Simulation summary

CaRh3Ge2 in P6/mmm, -1% uniaxial strain along [0001] by PBEsol (remark: doubtful: the k-mesh, or the interpolation on it, may be too coarse) => density of states within about 0.2 eV of the Fermi level 0.314 states/eV per atom
ScSb$_3$Se$_4$Te$_2$, free-standing 2D crystal by r²SCAN => hole mass (harmonic mean over directions) 0.665 m_e